DFT results

zinc-blende CdTe, Sr_Cd center by DFT-HSE06 => only stable charge state 0.00 e
ordered Ga0.75Al0.25P [P-43m], Y_Ga center, chemically ordered alloy by r²SCAN with HSE06 band edges => only stable charge state 0.00 e
InAlP$_2$ [P$\bar{4}$m2], substitutional Er on the In site by r²SCAN with HSE06 band edges => only stable charge state 0.00 e
ordered GeSe0.75S0.25 [P-1], O_Se center, ordered compound, not a random alloy, Wyckoff site 2i, 3 × Ge at d_avg = 2.56 Å by r²SCAN+rVV10 with HSE06 band edges (remark: a further charge may be stable) => only stable charge state 0.00 e
ZnTe [F-43m], Se on Te's site by DFT-HSE06 => only stable charge state 0.00 e
ordered Mg0.25Zn0.75Se [P-43m], Cd_Zn center, chemically ordered alloy by r²SCAN with HSE06 band edges => only stable charge state 0.00 e
CuAu-ordered GaAlAs2 [P-4m2], Ce on Ga's site, an ordered alloy by DD-RSH-CAM (remark: not checked against measurements) => only stable charge state 0.00 e